DFT results

## FeGaN₂ (space group I4̄2d)
r2SCAN+rVV10 results
atomic volume: 11.2 A^3/atom

## ThScRu₄ (space group F4̄3m)
r²SCAN results
atomic volume: 17.5 A^3/atom

## Ti₂MoCu (space group P4/mmm)
r²SCAN results
atomic volume: 15.1 A^3/atom

## Mg2Be8Se7S3 (space group P-4m2)
r2SCAN+rVV10 results
atomic volume: 17.8 A^3/atom

## Cs₃Bi (space group Fm3̄m)
r2SCAN+rVV10 results
atomic volume: 49.0 A^3/atom

## AuGe (space group Cmmm)
r²SCAN results
atomic volume: 20.4 A^3/atom

## IrAlSi (space group Aea2)
r²SCAN results
atomic volume: 14.8 A^3/atom

## La3Mg2N4 (space group R-3m)
r²SCAN results
atomic volume: 16.2 A^3/atom

## CsCoMn₂O₆ (space group P6₃/mcm)
r2SCAN+U results
atomic volume: 14.9 A^3/atom

## MnNbO₄ (space group P1̄)
r2SCAN+U results
atomic volume: 11.1 A^3/atom

## MgRhIn₂ (space group Fm3̄m)
r²SCAN results
atomic volume: 18.2 A^3/atom

## GeSbSe (space group P-3m1)
rev-vdW-DF2 results
atomic volume: 26.7 A^3/atom

## HgZnSe₂ (space group I4̄2d)
r2SCAN+rVV10 results
atomic volume: 25.4 A^3/atom

## Sr₁₈NiTi₆Si₂O₃₆ (space group Fmmm)
r²SCAN results
atomic volume: 13.2 A^3/atom

## V7Fe9Sb8 (space group F-43m)
r²SCAN results
atomic volume: 17.1 A^3/atom

## BaPd₂P₂ (space group I4/mmm)
r²SCAN results
atomic volume: 19.0 A^3/atom